Calculated properties

compound  symmetry  method  remark  energy of mixing from Mo2Co3Si4 and Mo2Ir3Si4 in the Imm2 structure [meV/atom]
Ir2CoMo2Si4  Imm2, #44  BEEF-vdW  doubtful: it includes the strain energy of another functional's geometry  21.66